* WTa10 in C2/m, #12: HSE03 theoretical band gap 0.0 eV
* Al4Cu3Mn in P4/mmm, #123, (110) face, 10.3 Å thick film: HISS theoretical band gap 0.0 eV
* InRh3Mg2 in P4/mmm, #123, (101) face, 11.9 Å thick film: DFT (LDA) theoretical band gap 0.0 eV
* Pt3Co in I4/mmm, #139, (100) face, 3.8 Å thick film: DFT-r2SCAN theoretical band gap 0.0 eV